Computed values

Calculations on rutile TiO2 with 2 In for Ti and 1 O vacancy in 12 formula units (lowest arrangement found, stress-free, space group Pm) with r²SCAN+rVV10 (remark: not checked against measurements; the rutile cell can't hold a distortion that may lower it) yield an effective number of nearest neighbors around Ti of 5.3, a max. Ti displacement from ideal site of 0.38 Å and a max. O displacement from ideal site of 0.24 Å.
With LAK on r²SCAN geometries, we obtain for an H atom (of a hydroxyl; nearest O at 0.971 and 2.35 Å; its O has In at 2.30 Å (which has 6 O), In at 2.33 Å (5 O), In at 2.33 Å (5 O)) at interstitial H (charge -1; as a hydroxyl; nearest metals Zn at 2.5 Å, In at 2.7 Å, In at 2.7 Å, In at 2.9 Å and Ga at 3.1 Å) in a-In–Ga–Zn–O with cation ratio In:Ga:Zn = 4:2:3 (remark: such values missed their lab check, which had only other elements; a learned potential made the glass; it may ionize in a larger cell; metals trap two of the electrons, and in HSE06 such forms are almost never as stable as charge +1) an electric quadrupole coupling constant C_Q of the ²H nucleus of 0.286 MHz and a quadrupolar asymmetry of 0.01.
With r²SCAN+rVV10, we obtain for the band of the N-H stretch of weakly hydrogen-bonded NH bonded to two Si (one mode per cell) at the reacting site after the step N-H* + MoF6 → N-MoF5* + HF on β-Si$_3$N$_4$(0001) functionalized with NH$_2$ at 6.0/nm² and NH at 6.0/nm² (cell covering 1.5 square nanometres) (remark: such values missed their lab check in r2SCAN+rVV10; the product may have lower forms) a harm. freq. of 3451 cm⁻¹ and a harmonic frequency of the deuterated isotopologue (D replacing H) of 2522 cm⁻¹.
Calculations on cyclo[CH(SiI)CHCHCHCH]* → cyclo[CH(Si)CHCHCHCH]* + I* on the Si-terminated (111) surface of CoSi$_2$ with RPBE//rev-vdW-DF2 yield an energy barrier for the surface reaction from the adsorbed initial state of 0.19 eV.
With ωB97M-V//ωB97X-D3(BJ), we obtain for gaseous Ir(acac)(CO)2 (name: (acetylacetonato)dicarbonyliridium) an Ir 5d component of the MO emptied upon vertical ionization of 77 %, an Ir 6s component of the MO emptied upon vertical ionization of 19 % and an RMS radius of the vertically ionized orbital of 1.2 Å.
With r²SCAN, we obtain for the fcc Rh(111) / about 10 Å of melt-quenched TaN / fcc Rh(111) junction (the lowest in energy of 3 small samples, listed from the bottom up, close-packed rows parallel, the two leads twinned) (remark: a learned potential made the glass; the film is partly ordered) an electrons lost per unit area by the lower Rh (Bader analysis, negative if gained) of -5.2 e/nm², a net Bader charge of the TaN normalised by interface area of 11.4 e/nm² and an electrons lost per unit area by the upper Rh (Bader analysis, negative if gained) of -6.2 e/nm².
With r²SCAN-D4/SMD//B3LYP-D4 with no outer waters, we obtain for the reaction [InCl$_4$(H$_2$O)$_2$]⁻ + Cl⁻ ⇌ [InCl$_5$(H$_2$O)]²⁻ + H$_2$O in aqueous solution (remark: the same calculation in ωB97M-V/SMD missed its lab check; the method's mean absolute error on like measurements is 8.8 log units) a log10 of the stability constant at 25 °C of 2.5.
With LAK on r²SCAN geometries, we obtain for a Zn atom (bonded to 5 O; 3.22 Å from the defect) at an O vacancy holding two H (charge +2; as one H on metal and a hydroxyl; the missing O was bonded to 2 In and 2 Zn; nearest metals Zn at 1.8 Å, In at 2.1 Å, In at 2.4 Å, Zn at 3.0 Å and Ga at 3.4 Å) in a-In–Ga–Zn–O with cation ratio In:Ga:Zn = 1:1:2 (remark: such values missed their lab check; a learned potential made the glass) a ⁶⁷Zn quadrupole coupling C_Q (eQV_zz/h) of -26.9 MHz.
With RPBE on rescaled rev-vdW-DF2 geometries, we obtain for substitutional Mg at a top-layer Al site of the Al-terminated γ-TiAl(110) surface ((hkl) based on the 4-atom cell) (remark: the same calculation in rev-vdW-DF2 missed its lab check on pure metals) a substitution energy E$_{sub}$ (Mg on the Al site, elemental solid reference states) of 0.21 eV and an energy change on moving the impurity to this site from an equivalent site 5.5 Å below the surface of -1.12 eV.
With binary-encounter-Bethe (BEB) theory on Hartree-Fock orbitals with an ωB97M-V threshold, we obtain for gaseous TaCl4(OEt) (name: tetrachloro(ethoxo)tantalum) (remark: not checked against measurements; Hartree-Fock's electronic state may differ from DFT's) a Maxwellian electron-impact ionization rate coefficient at T$_e$ = 2 eV of 2.6e-16 m³/s, a Maxwellian electron-impact ionization rate coefficient at T$_e$ = 3 eV of 2.8e-15 m³/s, a Maxwellian electron-impact ionization rate coefficient at T$_e$ = 5 eV of 2.3e-14 m³/s and a Maxwellian electron-impact ionization rate coefficient at T$_e$ = 10 eV of 1.4e-13 m³/s.
With PBEsol, we obtain for Te-doped antipolar orthorhombic Pbca ZrO$_2$ with 12.5% of the cation sites occupied by Te (0 GPa, Zr$_{28}$Te$_4$O$_{64}$ quasirandom supercell, single configuration) (remark: not checked against measurements) a total energy difference with respect to the polar Pca2_1 polymorph of 7.2 meV per formula unit.
With HSE06//r²SCAN+rVV10, we obtain for initially bare Si0.5Ge0.5(100), with buckled dimers (p(2×2)), after adsorbing 6.5 F per nm² (simulation cell with a 1.23 nm² cross-section parallel to the surface) (remark: a rebuilt layer, which a real surface needn't reach; one random arrangement of the alloy; r2SCAN+rVV10 missed its lab check on level shifts) a vacuum level offset between the modified and unmodified surfaces (modified minus unmodified), referenced to the bulk-like region of the slab of 0.94 eV.
Calculations on interstitial carbon in t-zirconium oxide with HSE06 (remark: a lower state may be missing; the host's gap may be too narrow; this method missed its lab check) yield a transition level (2+/4+) above E$_v$ of 3.75 eV, a transition level (2+/4+) below E$_c$ of 1.99 eV, a transition level (0/2+) above E$_v$ of 4.04 eV and a transition level (0/2+) below E$_c$ of 1.70 eV.
With r²SCAN+rVV10, we obtain for the reaction Ge2H6(g) + Cl* → GeH3* + GeH3Cl(g) (exchange with a surface group; the two bonds swap partners) at a surface Si atom on Si(110):Cl (cell cross-section 1.25 nm² parallel to the surface) (remark: includes the strain of a crowded layer) a ZPE correction to the adsorption energy of the unreacted adsorbed state of 0.02 eV and a change in the reaction energy on including ZPE, for separated reactants going to separated products of 0.03 eV.
With ωB97M-V//ωB97X-D3(BJ), we obtain for dissociative ionization of gas-phase BCl$_2$(OH) by electron impact to give BCl(OH)⁺ + Cl + 2e⁻ (remark: not checked against measurements) a thermodynamic threshold energy at 0 K of 12.14 eV.
Calculations on a Si atom (bonded to 4 O at 1.57 to 1.62 Å; 5.8 Å into the amorphous SiO2 from the interface) in a stack of a-ZrO$_2$ on a-SiO$_2$ with HSE06 (remark: one small model of the interface) yield a ground-state intrinsic atomic orbital charge q$_{IAO}$ of Si of 1.84 e.